| formula | symmetry | system | functional | remark | result |
|---|---|---|---|---|---|
| Co6PtNi | P-6m2 | - | LDA | - | electronic DOS in a window of about ±0.2 eV centered on the Fermi energy 0.738 states/eV per atom; spin polarisation in the vicinity of the Fermi level -53.01 %; maximum local spin moment 1.703 Bohr magnetons |
| RuCo5Ni | Cm | -1.2% uniaxial strain parallel to [010] | GGA-PBE | - | electronic DOS in a window of about ±0.2 eV centered on the Fermi energy 1.408 states/eV per atom; spin polarisation in the vicinity of the Fermi level -42.18 %; maximum local spin moment 1.797 Bohr magnetons; elastic strain energy 1.353 meV atom⁻¹; uniaxial stress (+ tensile, − compressive) -3.332 GPa |
| Zr3NbN4 | Cmmm | [001]–[010] shear strain: +2.25% | r²SCAN | - | electronic DOS in a window of about ±0.2 eV centered on the Fermi energy 0.367 states/eV per atom |
| LaPt2GeSi | Pmm2 | - | BLYP | - | electronic DOS in a window of about ±0.2 eV centered on the Fermi energy 0.533 states/eV per atom |
| VMoGeSi3 | Amm2 | - | MS2 | - | electronic DOS in a window of about ±0.2 eV centered on the Fermi energy 0.360 states/eV per atom |
| YHfRu2 | P4/mmm | - | GGA-PBEsol | - | electronic DOS in a window of about ±0.2 eV centered on the Fermi energy 0.422 states/eV per atom; average Fermi velocity 6.703 10⁵ m/s |
| TaGeSi | P4/mmm | - | GGA-PBE | - | electronic DOS in a window of about ±0.2 eV centered on the Fermi energy 0.266 states/eV per atom |
| CoFeNi2 | P4mm | uniaxially strained by +2% along [001], zero transverse strain | GGA-PBE | - | electronic DOS in a window of about ±0.2 eV centered on the Fermi energy 0.999 states/eV per atom; average Fermi velocity 2.883 10⁵ m/s; spin polarisation in the vicinity of the Fermi level -65.85 %; maximum local spin moment 2.642 Bohr magnetons; elastic strain energy 3.353 meV atom⁻¹; uniaxial stress (+ tensile, − compressive) 5.152 GPa |
| NbZr2O6 | Immm | -2.4% biaxial strain in (001), no Poisson relaxation | GGA-PBE | - | electronic DOS in a window of about ±0.2 eV centered on the Fermi energy 0.599 states/eV per atom; elastic strain energy 23.58 meV atom⁻¹; average of the two in-plane principal stresses (tension taken as positive) -14.83 GPa |
| Sc2InBi3 | P-6m2 | - | GGA-PBEsol | - | electronic DOS in a window of about ±0.2 eV centered on the Fermi energy 0.516 states/eV per atom |
| palladium difluoride | P42/mnm | same cell size and shape as NiF2 | GGA-PBEsol | - | electronic DOS in a window of about ±0.2 eV centered on the Fermi energy 0.656 states/eV per atom |
| CsBiO3 | Pm-3m | -1.6% uniaxial strain along [001] | GGA-PBEsol | doubtful | electronic DOS in a window of about ±0.2 eV centered on the Fermi energy 0.595 states/eV per atom |
| TaNiSi2 | P4/mmm | - | r²SCAN | - | electronic DOS in a window of about ±0.2 eV centered on the Fermi energy 0.565 states/eV per atom |
| TaVCN | Pmm2 | +0.75% uniaxial strain parallel to [100] | PBE+rVV10L | - | electronic DOS in a window of about ±0.2 eV centered on the Fermi energy 0.674 states/eV per atom |
| AuSn2Sb2 | C222 | uniaxially strained by -2.25% along [100], zero transverse strain | PBEsol+D3(BJ) | - | electronic DOS in a window of about ±0.2 eV centered on the Fermi energy 0.468 states/eV per atom |
| Nb2MoGe2Si4 | Cm | - | GGA-PBE | - | electronic DOS in a window of about ±0.2 eV centered on the Fermi energy 0.310 states/eV per atom |